Computed values

the learned potential PET-OMATPES, at its own relaxed structure and not DFT's run on Sc2FePt4Be2B [P4/mbm] finished: equilibrium volume predicted by a machine-learned interatomic potential = 12.99 Å^3/atom, E_f (MLIP energies, MLIP-relaxed geometries) = -0.649 eV/atom, energy relative to competing phases from a machine-learning potential at its own optimized geometries = 292 meV atom⁻¹
the learned potential PET-MAD, at its own relaxed structure and not DFT's run on Li11Sb2N7 [P1] finished: equilibrium volume predicted by a machine-learned interatomic potential = 10.51 Å^3/atom, E_f (MLIP energies, MLIP-relaxed geometries) = -0.424 eV/atom, energy relative to competing phases from a machine-learning potential at its own optimized geometries = 81 meV atom⁻¹
the learned potential PET-OMATPES, at its own relaxed structure and not DFT's run on ZrNi2Be [P63/mmc] finished: equilibrium volume predicted by a machine-learned interatomic potential = 13.04 Å^3/atom, E_f (MLIP energies, MLIP-relaxed geometries) = -0.405 eV/atom, energy relative to competing phases from a machine-learning potential at its own optimized geometries = 57 meV atom⁻¹
the learned potential PET-OMATPES, at its own relaxed structure and not DFT's run on Ce3Co2Si7 [Cmmm] finished: equilibrium volume predicted by a machine-learned interatomic potential = 17.12 Å^3/atom, E_f (MLIP energies, MLIP-relaxed geometries) = -0.623 eV/atom, energy relative to competing phases from a machine-learning potential at its own optimized geometries = 63 meV atom⁻¹